t-phase ZrO2 (P42/nmc) with 12.5% Y (cation-site basis) and 3.12% compensating O vacancies (O-site basis), clamped to the polar phase's (111) plane at -2% biaxial strain, in its own lowest orientation, one quasi-random Zr28Y4O62 cell
functional: HSE06 on r²SCAN+rVV10 geometries
remark: the same calculation in r2SCAN+rVV10 missed its lab check
energy relative to the antipolar Pbca film: -41.6 meV per formula unit